DFT results

compound; system; method; d_min(N–Ir), adsorbate N to surface Ir [Å]; d_min(O–Ir), adsorbate O to surface Ir [Å]; d_N–N of the adsorbed species [Å]; N–O bond distance in the adsorbate [Å]
N2O* on hfac-precovered Ir(111) (1.9 hfac/nm²); 1.61 nm² cell, hfac: hexafluoroacetylacetonate; rev-vdW-DF2; 1.99; 2.05; 1.21; 1.36